Simulation summary

Hf₂TiS₆, 2D form, biaxial strain ε_∥ = -0.75% by PBEsol -> E_vac − E_CBM 5.59 eV
BiAsSeTe₂, 2D form, constrained to the BiInSeTe₂ lattice by PBE (remark: doubtful) -> E_vac − E_CBM 4.94 eV
HfSn3S8, sheet by LDA -> E_vac − E_CBM 6.00 eV
VSeTe, 2D form, biaxial strain ε_∥ = +1% by PBE -> E_vac − E_CBM 5.04 eV
Hf3Se5Te, sheet, -1.6% uniaxial strain along a shortest lattice vector by PBE -> E_vac − E_CBM 4.88 eV
VCrCl₆, 2D form, -1% in-plane uniaxial strain perpendicular to the shortest lattice vector by PBE -> E_vac − E_CBM 5.88 eV
GeBi2Te4, sheet, +1% biaxial strain in its plane by r2SCAN (remark: doubtful) -> E_vac − E_CBM 4.82 eV
lead monoxide, 2D form by rSCAN -> E_vac − E_CBM 1.84 eV